tungsten at the [1-10] tilt Σ11 (332) symmetric coincidence-site-lattice grain boundary in FCC Cu (solute at the most compressed Cu site of the GB, 1 atom per 1.20 nm²) was studied in r²SCAN (remark: this method missed its lab check), where its solute binding energy relative to a substitutional site in bulk Cu, negative if bound equals -0.06 eV.